We ran HSE06 on the (001) surface of Ga2AlSb3 (I-4m2) (ending in half a plane of Ga over Sb and Ga, from the bulk band edges) and found that its ionization potential (IP) is 4.68 eV.
When the (001) surface of Ag2ZnSnS4 (I-42m) (ending in half a plane of Ag over 2 S, from the bulk band edges) is calculated with HSE06, the ionization potential (IP) is 5.57 eV.
When ErZnAsO(101) surface (P4/nmm, tetragonal) (outermost layer As, subsurface ZnO, from the bulk band edges) is calculated with HSE06 (remark: 4f levels left out), the ionization potential (IP) is 5.11 eV.
We ran r2SCAN+rVV10 on C8H8Cu2N8(10-2) surface (P2_1/c, monoclinic) (outermost layer N (out of CNH), subsurface CH (out of CNH) and H, from the bulk band edges) and found that its ionization potential (IP) is 5.97 eV.
We ran HSE06 on calcium molybdenum oxide(101) surface (I4_1/amd, tetragonal) (outermost layer Ca, subsurface 2 O, from the bulk band edges) and found that its ionization potential (IP) is 7.40 eV.
We ran HSE06 on the (11-20) surface of Cu3TaTe3Se (R3m) (ending in Te over half a plane of Cu and CuTaTeSe, from the bulk band edges) and found that its ionization potential (IP) is 4.83 eV.
When Heusler Ru2CrGe(111) surface (outermost layer a half-occupied layer of Ge, subsurface Ru, from the bulk band edges) is calculated with r²SCAN, the ionization potential (IP) is 4.15 eV.
We ran HSE06 on Y2ZnS4(121) surface (Pnma, orthorhombic) (outermost layer a half-occupied layer of S, subsurface S, a half-occupied layer of S and S, from the bulk band edges) and found that its ionization potential (IP) is 7.04 eV.
We ran r2SCAN+rVV10 on ordered Mg0.5Zn0.5Te(110) surface (I-42d, tetragonal) (outermost layer Te, subsurface MgZn, from the bulk band edges) and found that its ionization potential (IP) is 5.75 eV.
We ran HSE06 on α-manganese(II) selenide(210) surface (outermost layer MnSe, subsurface MnSe, from the bulk band edges) and found that its ionization potential (IP) is 5.09 eV.
When 9R-barium ruthenium trioxide(10-14) surface (outermost layer a half-occupied layer of O, subsurface Ru, from the bulk band edges) is calculated with HSE06, the ionization potential (IP) is 5.00 eV.
When the (021) surface of MgZn7O8 (Cm) (ending in Zn4O4 over MgZn3O4, from the bulk band edges) is calculated with HSE06, the ionization potential (IP) is 7.06 eV.
We ran HSE06 on the (100) surface of Ca2ZrSi4O12 (P21/m) (ending in Ca over 4 O, 4 Si, 2 O, O, O, 4 O and Ca2Zr2, from the bulk band edges) and found that its ionization potential (IP) is 9.33 eV.
When Sr2Fe2OSe2F2(001) surface (I4/mmm, tetragonal) (outermost layer a half-occupied layer of Se, subsurface Sr, from the bulk band edges) is calculated with HSE06, the ionization potential (IP) is 6.67 eV.
When Sr2CoGe2O7(110) surface (P-42_1m, tetragonal) (outermost layer Sr, subsurface 2 O, from the bulk band edges) is calculated with r2SCAN+U, the ionization potential (IP) is 4.44 eV.
When C3H5LiO4(010) surface (P2_1/c, monoclinic) (outermost layer H, subsurface O, from the bulk band edges) is calculated with r2SCAN+rVV10, the ionization potential (IP) is 6.61 eV.
When K2HgCl4·H2O(001) surface (Pbam, orthorhombic) (outermost layer K2Cl2, subsurface HgO, from the bulk band edges) is calculated with r²SCAN, the ionization potential (IP) is 6.16 eV.
When Sr3Se2S(10-10) surface (P-3m1, trigonal) (outermost layer Sr (out of SrSe), subsurface Se (out of SrSe) and SrS, from the bulk band edges) is calculated with r2SCAN+rVV10, the ionization potential (IP) is 2.91 eV.
When Sr2Cu2CoO2S2(101) surface (I4/mmm, tetragonal) (outermost layer S, subsurface Cu, from the bulk band edges) is calculated with r²SCAN, the ionization potential (IP) is 3.92 eV.
We ran HSE06 on MgHgSn2As4(001) surface (I-4, tetragonal) (outermost layer a half-occupied layer of As, subsurface HgSn, from the bulk band edges) and found that its ionization potential (IP) is 5.19 eV.
When CoC2O4·2H2O(20-1) surface (C2/c, monoclinic) (outermost layer 2 H, subsurface O and CoC2O4, from the bulk band edges) is calculated with r2SCAN+U+rVV10, the ionization potential (IP) is 4.93 eV.
When Cu9O2(PO4)4(OH)2(010) surface (P-1, triclinic) (outermost layer O, subsurface CuO, from the bulk band edges) is calculated with HSE06, the ionization potential (IP) is 8.22 eV.
We ran HSE06 on Cu2Ga2Se3S(110) surface (C2, monoclinic) (outermost layer Cu, subsurface Se, from the bulk band edges) and found that its ionization potential (IP) is 5.52 eV.
We ran HSE06 on the (10-1) surface of NH4V(NH3)O(PO4) (P2_1, monoclinic) (outermost layer HO, subsurface N, from the bulk band edges) and found that its ionization potential (IP) is 6.61 eV.
We ran r²SCAN on CuPt2S4(10-1) surface (P2/m, monoclinic) (outermost layer Cu, subsurface 2 S, from the bulk band edges) and found that its ionization potential (IP) is 5.51 eV.
When the (11-20) surface of hexagonal SrNiO3 (P63/mmc) (ending in O over SrNiO, from the bulk band edges) is calculated with HSE06, the ionization potential (IP) is 7.42 eV.
We ran r²SCAN on ilmenite-type magnesium metagermanate(01-12) surface (R-3, rhombohedral) (outermost layer O, subsurface O and Mg, from the bulk band edges) and found that its ionization potential (IP) is 7.28 eV.
We ran HSE06 on the (001) surface of Ca2NiRuO6 (C2/m) (ending in Ni over O, from the bulk band edges) and found that its ionization potential (IP) is 4.87 eV.
When Sr2CaO3(10-11) surface (P-3m1, trigonal) (outermost layer a half-occupied layer of Sr, subsurface O and Ca, from the bulk band edges) is calculated with HSE06, the ionization potential (IP) is 4.07 eV.
We ran r2SCAN+rVV10 on BaMn2Bi2(001) surface (I4/mmm, tetragonal) (outermost layer a half-occupied layer of Ba, subsurface Bi, from the bulk band edges) and found that its ionization potential (IP) is 1.87 eV.
When BaGaAlTe4(100) surface (P4/nbm, tetragonal) (outermost layer 2 Te, subsurface BaGaAl, from the bulk band edges) is calculated with r2SCAN+rVV10, the ionization potential (IP) is 5.63 eV.
We ran r²SCAN on CaSiP2(102) surface (P4_12_12, tetragonal) (outermost layer 2 Ca (out of Ca3Si), subsurface Si (out of Ca3Si) and P, from the bulk band edges) and found that its ionization potential (IP) is 4.61 eV.